Relaxed structures from a DFT study of these cases:
- an As dangling bond (backed by two Ga and one In) with added Cl near the interface of Al2O3 on In0.5Ga0.5As(110)
- an As dangling bond (backed by two Ga and one In) near the interface of Al2O3 on In0.5Ga0.5As(110)

They can include metastable forms and reference structures, such as a clean host or a free molecule. Learned potentials proposed many of the starting structures, and made any amorphous part.

A periodic cell (Al60As54ClGa30H3In24O90, charge -2), relaxed in HSE06:
262
Lattice="11.849 0 0 0 12.4576 0 0.4713 -0.3127 30.4117" pbc="T T T"
As 1.682 4.125 0.156
As 1.659 8.215 0.202
As 7.381 8.241 0.192
As 1.665 12.423 0.316
As 7.826 4.101 0.455
Ga 3.133 6.18 0.5
Ga 9.101 1.864 0.637
Ga 8.918 6.424 0.643
Ga 8.979 10 0.712
Ga 2.757 10.285 0.839
As 7.771 12.248 0.836
Ga 2.805 2.089 0.851
H 8.592 12.256 2.113
In 0.264 4.118 2.361
In 0.308 8.204 2.446
In 6.151 4.154 2.528
As 10.469 6.184 2.546
In 6.099 8.203 2.483
In 0.216 12.351 2.502
As 10.526 2.018 2.62
As 4.494 2.109 2.627
As 4.478 6.158 2.596
As 10.491 10.233 2.632
As 4.448 10.25 2.616
In 5.879 12.393 2.708
Ga 9.047 2.017 4.646
As 1.724 4.118 4.582
As 7.701 4.105 4.636
Ga 9.078 6.186 4.633
As 1.769 8.217 4.629
As 7.671 8.242 4.594
As 1.761 12.397 4.636
Ga 3.101 2.054 4.7
Ga 3.163 6.155 4.671
Ga 3.108 10.306 4.7
Ga 9.038 10.315 4.654
As 7.639 12.402 4.673
In 0.162 -0.04 6.713
As 10.405 2.025 6.719
In 0.15 4.106 6.681
In 6.106 4.103 6.735
As 4.502 6.17 6.735
As 10.406 6.181 6.721
In 6.098 8.245 6.703
In 0.149 8.256 6.688
As 4.507 10.329 6.726
As 10.409 10.342 6.707
In 6.085 -0.036 6.788
As 4.485 2.04 6.757
As 1.743 -0.034 8.794
As 7.677 -0.03 8.85
Ga 9.053 2.042 8.819
Ga 3.104 2.051 8.834
As 1.727 4.119 8.775
As 7.678 4.11 8.824
Ga 3.103 6.194 8.781
Ga 9.049 6.19 8.818
As 1.733 8.273 8.767
As 7.685 8.269 8.784
Ga 3.114 10.344 8.777
Ga 9.049 10.352 8.787
As 4.489 6.197 10.813
As 4.5 10.357 10.805
As 10.399 10.361 10.843
In 6.067 -0.005 10.938
In 12.01 -0.02 10.896
As 4.462 2.052 10.909
As 10.403 2.052 10.89
In 6.073 4.118 10.919
In 12.011 4.117 10.892
As 10.414 6.196 10.889
In 6.078 8.269 10.868
In 12.006 8.284 10.875
As 1.797 4.131 12.934
Ga 3.152 6.211 12.889
As 1.776 8.289 12.919
Ga 3.165 10.37 12.885
Ga 8.937 10.395 12.86
As 1.749 -0.038 12.972
As 7.612 0.032 13.031
Ga 3.144 2.036 13.042
Ga 9.001 2.086 12.971
As 7.619 4.149 13.02
Ga 9.019 6.202 12.972
As 7.639 8.268 12.953
In 11.815 -0.044 14.93
As 10.276 10.334 14.87
As 4.637 10.44 14.851
As 10.443 2.135 14.977
In 12.046 4.164 14.999
As 4.454 6.173 14.966
As 10.42 6.212 15.017
In 11.945 8.36 14.957
As 4.5 2.069 15.148
In 6.034 8.249 15.061
In 6.13 4.119 15.234
In 6.259 0.062 15.357
Ga 2.674 6.466 16.666
Ga 3.07 10.362 16.705
As 1.656 -0.054 16.878
Ga 8.904 10.34 16.945
Ga 2.827 2.077 17.012
Ga 8.968 5.985 17.04
As 1.455 8.522 17.107
As 1.523 4.3 17.241
As 7.603 8.121 17.164
Ga 9.415 2.184 17.258
As 7.876 0.107 17.445
As 7.631 3.995 17.368
H 4.03 10.519 17.961
O 10.305 10.005 18.294
O 3.542 6.608 18.35
O 10.896 2.92 18.516
O 3.347 1.468 18.856
O 10.027 5.595 18.861
O 10.509 0.499 19.076
O 4.846 4.079 19.099
Al 11.461 4.562 19.093
Al 10.951 11.355 19.226
Al 2.089 0.142 19.259
Al 3.65 5.257 19.473
Al 3.809 7.826 19.581
Al 7.024 8.395 19.625
O 5.114 8.995 19.555
Al 9.708 9.095 19.715
O 8.013 9.847 19.689
O 0.777 11.171 19.689
Al 11.228 1.83 19.93
O 8.748 7.646 19.897
Al 3.991 2.679 19.985
O 6.234 11.539 20.044
Al 6.327 3.956 20.114
Cl 8.6 3.116 20.233
O 2.645 4.003 20.248
O 0.787 5.816 20.236
Al 8.918 5.973 20.207
O 3.183 11.286 20.235
O 1.124 1.313 20.296
O 5.805 2.233 20.251
O 2.265 8.41 20.327
Al 4.829 10.586 20.298
O 7.168 5.555 20.405
Al 1.862 10.132 20.523
O 4.351 6.489 20.589
Al 6.293 0.668 20.698
O 11.258 8.559 20.654
O 11.412 3.778 20.848
O 10.031 10.734 20.767
Al 8.048 11.163 20.778
Al 0.777 7.433 20.857
O 7.989 0.446 21.179
Al 1.389 4.507 21.426
O 6.605 7.932 21.377
Al 5.865 6.253 21.523
O 10.674 1.294 21.695
O 3.551 2.08 21.664
Al 1.875 1.724 21.82
O 5.411 4.401 21.78
O 9.776 5.888 21.839
Al 11.148 9.941 21.96
O 5.298 0.418 22.089
O 1.158 9.966 22.137
O 4.952 10.193 22.09
Al 8.976 1.486 22.162
Al 10.239 4.175 22.215
O 7.724 10.432 22.404
Al 6.405 9.226 22.53
O 1.198 3.086 22.634
O 2.481 5.355 22.648
O 0.516 7.058 22.653
O 8.877 3.137 22.88
O 1.393 0.443 22.983
Al 11.427 0.439 23.049
Al 4.835 1.973 22.96
Al 10.581 7.126 22.956
Al 4.213 4.933 23.136
O 5.143 6.47 23.132
O 10.409 8.864 23.18
Al 4.767 11.612 23.221
O 11.006 11.244 23.274
O 8.937 0.464 23.686
O 11.2 4.407 23.679
Al 1.949 9.64 23.681
Al 1.912 6.566 23.85
O 2.849 8.139 23.764
O 6.448 1.988 23.916
Al 7.958 11.404 23.904
O 4.247 3.399 24.009
O 4.082 0.721 24.139
O 6.085 8.65 24.143
O 3.199 10.863 24.112
Al 7.629 3.297 24.186
O 6.254 11.679 24.203
Al 0.479 2.961 24.302
Al 4.476 7.552 24.342
O 11.188 1.534 24.408
Al 2.341 0.534 24.485
O 10.079 6.679 24.587
Al 10.705 10.042 24.576
O 6.964 4.74 24.73
O 3.501 5.999 24.863
O 0.686 9.683 24.891
O 8.863 10.302 24.936
O 2.056 2.185 25.038
Al 6.026 0.698 25.231
Al 9.514 1.284 25.218
Al 11.211 5.315 25.223
O 0.86 6.387 25.358
Al 3.694 2.767 25.55
O 8.811 2.899 25.457
O 12.059 3.818 25.849
Al 6.501 8.455 25.859
Al 3.301 10.964 25.934
O 2.042 -0.256 26.028
O 7.702 0.469 25.959
O 7.493 6.985 26.1
Al 9.242 6.996 26.119
O 4.772 8.11 26.074
O 5.007 1.774 26.332
Al 6.825 5.283 26.343
O 4.886 11.399 26.313
O 10.761 10.286 26.366
Al 3.747 5.597 26.577
O 2.988 3.965 26.716
O 10.175 5.622 26.735
Al 0.643 9.916 26.742
Al 8.957 10.066 26.744
O 2.499 9.662 26.809
O 10.063 1.336 26.901
O 7.112 9.767 26.873
O 5.322 5.431 27.074
Al 1.158 6.783 27.096
Al 8.945 3.009 27.217
Al 1.319 3.632 27.204
O 9.435 8.338 27.247
O 2.867 6.926 27.417
Al 3.721 8.515 27.475
O 7.68 4.263 27.56
O 12.137 8.242 27.564
Al 7.907 0.3 27.706
Al 5.739 10.674 27.658
Al 1.75 0.294 27.771
O 0.934 1.951 27.813
O 0.733 5.233 27.922
O 0.493 11.435 27.946
O 9.044 11.412 27.966
Al 4.946 1.149 28.061
O 3.367 0.529 28.25
Al 11.079 1.816 28.226
O 6.269 -0.183 28.278
O 8.025 1.929 28.325
O 10.388 3.469 28.32
Al 10.849 5.173 28.307
O 4.742 9.5 28.45
Al 10.645 8.218 28.576
Al 10.706 11.444 28.735
Al 6.923 3.248 28.904
O 5.409 2.482 29.054
O 10.5 6.567 29.319
O 10.695 0.667 29.492
O 10.577 9.775 29.459
H 4.693 5.874 29.777
